Calculated properties

Calculations on AlB2-type ThAl2 (uniaxial ε_[0001] = +2.4%, ε⊥ = 0) with DFT-r2SCAN yield a density of states within about 0.2 eV of the Fermi level of 0.204 states/eV per atom, a mean Fermi velocity of 4.588 10⁵ m/s, an energy relative to the unstrained cell of 4.922 meV/atom and a uniaxial stress, positive in tension of 2.709 GPa.
Calculations on La2HfN2S2 in P-6m2 with DFT-PBE yield a volume of 20.4 Å³/atom.
With DFT-PBE, we obtain for CaPbSn2O6 in P4/mmm an electron effective mass of 0.23 m_e.
With r2SCAN+D3(BJ)-ATM, we obtain for carbon (C) in Cmcm a calculated smallest direct gap of 3.769 eV. Experimentally, C (diamond, Fd-3m) has a smallest direct gap of 7.12 eV (natural diamond, onset of direct absorption, optical absorption).
With DFT-PBE, we obtain for Fe7Rh4Ni3 in Pm a magnetic moment of 1.55 μB/atom.
Calculations on ZrTaInC in P-6m2 with DFT-r2SCAN yield a density of 9.881 g/cm³, a mean distance to the nearest neighbour of 2.444 Å, a lattice constant a of 3.230 Å, a lattice constant c of 14.85 Å and a mean distance from the Ta site to its 3 nearest neighbours of 2.199 Å.
Calculations on a 2D form of Au2Te2Se with DFT-PBEsol yield a mean distance to the nearest neighbour of 2.716 Å, a height between the outermost atoms of 6.290 Å, a lattice constant a of 3.865 Å and a mean distance from the Au site to its 6 nearest neighbours of 2.730 Å.
With DFT-PBEsol, we obtain for ZrNbCrN3 in Imm2 ((001)-plane biaxial strain: -2.25%) a magnetic moment of 0.34 μB/atom.